Crystal; Space group; Functional; Remark; Result
PtGe₂O₆; P2₁/c; HSE06 hybrid DFT; -; "calculated smallest direct band-gap energy E_g,dir 3.31 eV; calculated energy gap including spin-orbit interaction 3.26 eV"
Ba₂MgO₂F₂; I4/mmm; r2SCAN meta-GGA; -; "calculated density 5.41 g/cm^3; decomposition energy (negative if stable) 38 meV atom⁻¹; cohesive energy E_c 5.28 eV per atom"
MnTiO₄; Cmmm; HSE06 hybrid DFT; -; calculated band-gap energy 1.7 eV
Ni₂Te; C2/m; r2SCAN meta-GGA; the magnetic order is undecided; "largest atom-resolved magnetic moment 0.58 Bohr magnetons; μ_0M 0.08 T; spin polarization ratio at the Fermi energy (absolute value) 14 %; energy change from FM to the most stable non-FM ordering -1.7 meV per magnetic atom"
Mg₈Nb₇O₂₃(SO₄)N; Pm; r2SCANh; -; E_f -2.7 eV per atom
Y₃Pt₄Al₇ (100); C2/m; r2SCAN meta-GGA; -; workfunction 3.5 eV
Rb12Sc3In11O26; R3; r2SCAN meta-GGA; -; volume 16 A^3/atom
HgMnTe₃O₁₂; R3̄; r2SCAN+U; -; E_f -1.0 eV per atom
CaY6Mn5O18; P1; r2SCAN+U; -; "G 69 GPa; Young's modulus 183 GPa"
BaCu₂P₄; Fddd; r2SCAN meta-GGA; -; E_f -0.6 eV per atom
CsLaTh₂O₆ (010); P2₁/m; HSE06, as a correction to r2SCAN; -; "ionization potential from the HSE06 hybrid functional 4.09 eV; electron affinity (EA) from the HSE06 hybrid functional -0.37 eV"
ZnBeSe2; Pmc21; r2SCAN meta-GGA; -; volume 20 A^3/atom